DFT results

(210) V2TcSi surface (F-43m)
functional: DFT-PBEsol
surface energy: 2.62 J/m²

(021) Ca2Pd2Ge surface (Cmce)
functional: r2SCAN+rVV10
surface energy: 1.09 J/m²

(001) CuCd2GaTe4 surface (I-42m)
functional: r2SCAN+rVV10
surface energy: 0.54 J/m²

(110) Sc5Se2S6 surface (P4332)
functional: r2SCAN+rVV10
surface energy: 0.67 J/m²

(010) Cu2HgSiS4 surface (Pmn21)
functional: DFT-r2SCAN
surface energy: 0.22 J/m²

Zr2Fe3Ni (Pmma), (021) surface
functional: DFT-r2SCAN
surface energy: 2.34 J/m²

(01-1) K3SbO4 surface (P-1)
functional: r2SCAN+rVV10
surface energy: 0.48 J/m²

(102) CoPd surface (P4/nmm)
functional: DFT-r2SCAN
surface energy: 1.72 J/m²

(012) FeCo2Si3 surface (P212121)
functional: DFT-r2SCAN
surface energy: 2.09 J/m²

(0001) K7NaSn8O12 surface (R32)
functional: DFT-r2SCAN
surface energy: 0.27 J/m²

(111) Rb2KBiO3 surface (P213)
functional: DFT-r2SCAN
remark: may be polar
surface energy: 0.36 J/m²

TaW2Mo2 (I4/mmm), (001) surface
functional: DFT-r2SCAN
surface energy: 3.80 J/m²

(211) HfZr3N surface (Pmn21)
functional: DFT-r2SCAN
surface energy: 1.91 J/m²

(01-18) ScTi2Mo2Tc2 surface (R-3m)
functional: DFT-r2SCAN
surface energy: 2.55 J/m²

(100) Ge2SeS2 surface (P21/c)
functional: DFT-r2SCAN
surface energy: 0.04 J/m²

(010) Cs4Zn3F10 surface (Cmce)
functional: DFT-r2SCAN
surface energy: 0.34 J/m²

(100) Ca6Au5 surface (Immm)
functional: DFT-r2SCAN
surface energy: 0.69 J/m²

(010) wurtzite-stannite Cu2ZnGeS4 surface (Pmn21)
functional: DFT-r2SCAN
surface energy: 0.28 J/m²

(021) Zr6Ni7Sn6 surface (C222)
functional: DFT-r2SCAN
surface energy: 1.93 J/m²

(001) BaSr5Al20Si4 surface (P4/mmm), differently terminated
functional: DFT-r2SCAN
surface energy: 0.79 J/m²

MgHf18N12S15 (Cm), (001) surface
functional: DFT-r2SCAN
surface energy: 0.50 J/m²

(101) Ni2B surface (Cmce), spin-restricted
functional: DFT-r2SCAN
surface energy: 2.47 J/m²

(110) TiSi surface (I41/amd)
functional: DFT-r2SCAN
surface energy: 1.59 J/m²

(100) Na3AsSe3 surface (P213)
functional: r2SCAN+rVV10
surface energy: 0.37 J/m²

(01-15) CaTiO3 surface (R3c)
functional: DFT-r2SCAN
surface energy: 1.49 J/m²

(010) Li2Ta5Ru3Ir3Al2Sn3 surface (Imm2)
functional: DFT-r2SCAN
surface energy: 2.24 J/m²

(100) HoNiGe3 surface (Cmmm), spin-restricted
functional: DFT-r2SCAN
surface energy: 1.19 J/m²

(CO2)(TeF6) (R-3), (11-23) face
functional: r2SCAN+rVV10
surface energy: 0.11 J/m²

(111) B20 OsSi surface
functional: DFT-r2SCAN
remark: may be polar
surface energy: 2.54 J/m²

(0001) Na2LaSb4O12Br surface (R-3)
functional: r2SCAN+rVV10
surface energy: 0.26 J/m²

Zr3Au2N2 (P63/mmc), (0001) surface
functional: DFT-r2SCAN
surface energy: 1.10 J/m²

KSCN (Pbcm), (112) surface
functional: DFT-r2SCAN
surface energy: 0.15 J/m²